Simulation summary

At the HSE06 with spin–orbit coupling level, SrNiC2 (No. 38) shows an electrical conductivity per relaxation time σ/τ of the undoped material at 300 K of 0.00011 ×10¹⁸ per Ω m s, an electrical conductivity per relaxation time σ/τ of the undoped material at 600 K of 0.046 ×10¹⁸ per Ω m s and an electrical conductivity per relaxation time σ/τ of the undoped material at 900 K of 0.46 ×10¹⁸ per Ω m s.
According to HSE06 with spin–orbit coupling, conduction-band electrons in MgZn2O3 (No. 44) has a largest ratio of power factor to scattering time at 300 K of 2.3 ×10¹⁰ W/(m K² s), a largest ratio of power factor to scattering time at 600 K of 6.2 ×10¹⁰ W/(m K² s) and a largest ratio of power factor to scattering time at 900 K of 11 ×10¹⁰ W/(m K² s).
According to r2SCAN+U and HSE06, Y4MgV3O12 (No. 2) has a centre of the most intense infrared absorption band of 304 cm-1, an intensity of the strongest IR band of 1580 km/mol, a total integrated IR intensity of 20256 km/mol and a largest ωLO among the polar modes of 736 cm-1.
According to r2SCAN meta-GGA, chalcopyrite MgSiN2 (I-42d) (at 600 K) has a lattice component of thermal conductivity (κl) of 28 W/m-K, a lattice thermal conductivity without isotope scattering of 28 W/m-K, a lattice thermal conductivity at a crystallite size of 100 nm of 18 W/m-K, a thermal diffusivity due to phonons of 8.2 mm²/s, a heat capacity at constant volume (Cv) of 3.38 MJ/(m³ K) and an anharmonic phonon linewidth as a percentage of phonon frequency (weighted by heat capacity) of 0.85.
At the r2SCAN meta-GGA level, TiNiP (Pnma) shows a superconducting gap Δ of 0.051 meV, a λL of 110 nm, a coherence length ξ of 570 nm, a renormalized Sommerfeld coefficient γ0(1 + λep) of 6.0 mJ/(K² mol of formula units), an electronic density of states N(EF) for both spin directions of 0.62 per eV per atom and a plasma energy ħω_p of 2.2 eV.
According to r2SCAN+U, ZnV2O4 (No. 88) has a phonon free energy at 50 K of 70 meV atom⁻¹, a phonon free energy at 100 K of 69 meV atom⁻¹, a phonon free energy at 200 K of 63 meV atom⁻¹, a phonon free energy at 298 K of 49 meV atom⁻¹, a phonon free energy at 600 K of -28 meV atom⁻¹ and a phonon free energy at 1000 K of -186 meV atom⁻¹.
According to r2SCAN meta-GGA, Na2ReO3 (No. 193) has an average self-force constant of Na of 55 N/m, an average self-force constant of Re of 857 N/m and an average self-force constant of O of 235 N/m.
At the r2SCAN+rVV10 level, Mn2TiTe6 (No. 12) shows an atomic volume of 27.5 A^3/atom.